Calculated properties

CpH adsorbed on Hf/N-terminated HfN(100) by rev-vdW-DF2 (remark: the program warned about an electronic state) -> shortest interfacial C–Hf bond, adsorbate C to surface Hf 2.40 angstrom, shortest interfacial H–Hf bond, adsorbate H to surface Hf 2.22 angstrom, longest C-C bond length in the adsorbate 1.57 angstrom
InMe3 adsorbed on fluorinated monoclinic HfO2(001), with 7.6 bridging F per nm², coverage 0.95 per nm², intact by r2SCAN+rVV10 (remark: one of several forms of this termination; the surface is metastable, as it has a lower form) -> closest bonding distance of adsorbate C to surface Hf 2.46 angstrom, closest bonding distance of adsorbate In to surface O 2.22 angstrom, largest adsorption-induced change in In-C bond length 0.213 angstrom, largest adsorption-induced change in C-H bond length 0.010 angstrom